Simulation summary

Si2C3 (R3m) was studied in DFT (LDA), where its near-Fermi-level density of states (DOS, window half-width ≈ 0.2 eV) equals 0.151 states/eV per atom.
Within DFT-PBEsol, CuInSe2 (copper indium selenide) (R3m, rhombohedral) is found to have a near-Fermi-level density of states (DOS, window half-width ≈ 0.2 eV) of 0.129 states/eV per atom.
SbAlP2 (P-4m2, tetragonal) (on the lattice of GaAlP2) was studied in DFT (LDA), where its near-Fermi-level density of states (DOS, window half-width ≈ 0.2 eV) equals 0.481 states/eV per atom and its average electron speed at the Fermi level equals 5.909 10⁵ m/s.
Within DFT-PBE, Hf3Nb2N5 (R-3m) is found to have a near-Fermi-level density of states (DOS, window half-width ≈ 0.2 eV) of 0.359 states/eV per atom.
ZrTiN2 (P-6m2) (+1.5% biaxial strain in the (0001) plane, other dimensions held) was studied in SCAN, where its near-Fermi-level density of states (DOS, window half-width ≈ 0.2 eV) equals 0.272 states/eV per atom, its E_strain equals 10.71 meV/atom and its average in-plane stress (tensile positive) equals 9.416 GPa.
Within DFT-PBEsol, LaB2 (lanthanum boride) (I4/mmm, tetragonal) is found to have a near-Fermi-level density of states (DOS, window half-width ≈ 0.2 eV) of 0.530 states/eV per atom and an average electron speed at the Fermi level of 5.583 10⁵ m/s.
CuZnSn2O6 (copper zinc tin oxide) (R3, rhombohedral) was studied in DFT-PBE, where its near-Fermi-level density of states (DOS, window half-width ≈ 0.2 eV) equals 0.416 states/eV per atom, its spin polarisation of the electronic states near the Fermi level equals -99.97 % and its largest atomic spin magnetic moment equals 0.622 μ_B.
TiTaCN (P4/mmm, tetragonal) (+5.4% shear strain between [001] and [100]) was studied in TPSS, where its near-Fermi-level density of states (DOS, window half-width ≈ 0.2 eV) equals 0.345 states/eV per atom, its average electron speed at the Fermi level equals 7.884 10⁵ m/s, its E_strain equals 14.90 meV/atom and its shear stress τ equals 8.594 GPa.
Within DFT (r2SCAN), RbMoRuAs2 (rubidium molybdenum ruthenium arsenide) (I-4m2, tetragonal) is found to have a near-Fermi-level density of states (DOS, window half-width ≈ 0.2 eV) of 0.542 states/eV per atom.
TaSn (P-3m1) was studied in DFT-PBE (remark: doubtful), where its near-Fermi-level density of states (DOS, window half-width ≈ 0.2 eV) equals 0.651 states/eV per atom.
Within revTPSS, ordered Zr0.5Ti0.5Si (Pmc2_1, orthorhombic) is found to have a near-Fermi-level density of states (DOS, window half-width ≈ 0.2 eV) of 0.282 states/eV per atom.
Within PBE+D3(BJ), TiS2 (titanium sulfide) (P-3m1, trigonal) (+3% biaxial strain in the (0001) plane) (remark: doubtful) is found to have a near-Fermi-level density of states (DOS, window half-width ≈ 0.2 eV) of 0.145 states/eV per atom.